Task: estimate the r2SCAN result for N on O's site next to Na on Mg's site in MgO in Fm-3m (charge +4, Cs symmetry).
Answer: average distance between the defect N atom and 3 neighboring O atoms 1.442 Å, average distance between the defect Na atom and 3 neighboring O atoms 2.100 Å and total spin magnetic moment 0 Bohr magnetons